First-principles data

At the rev-vdW-DF2 with spin-orbit coupling level, a bilayer of PtSSe (Se-Pt-S from the bottom) on GaS in AbbA BcA stacking (sites lettered from the bottom, anions in capitals, strained to a common lattice) (remark: not checked against measurements) shows a computed electronic band gap of 1.4 eV. According to HSE06 ΔSCF on r2SCAN+rVV10 geometries, a C atom (bonded to H and 2 C; C-C 1.38 to 1.39 Å; one of 2 alike) of intact adsorbed pyridine on clean GaN(10-10) (areal coverage of 1.01 per square nanometer) (remark: its lab check passed, but had no case like this; less sure, as electrons probably drifted into a level that the hole pulls down) has an EB(C 1s) (adsorbate-free surface E_vac = 0, calibrated to one experimental line) of 291.09 eV.